{"compound": "PtS2", "system": "freestanding sheet", "method": "SevenNet-l3i5 (machine-learned potential)", "mean in-plane Young's modulus of the sheet [N/m]": 57.62}
{"compound": "Ru4IrNi3", "space_group": "Fmm2", "method": "r2SCAN meta-GGA", "volume [Å³/atom]": 12.7}
{"compound": "CaSrO4", "space_group": "No. 97", "system": "+3% uniaxial strain along [001]", "method": "DFT (PBEsol)", "remark": "without LO-TO splitting", "highest zone-center phonon [cm-1]": 865}
{"compound": "In2GaAl4P7", "space_group": "Imm2", "system": "+0.5% biaxial strain in the (001) plane", "method": "DFT (PBE)", "electron effective mass [m_e]": 0.40}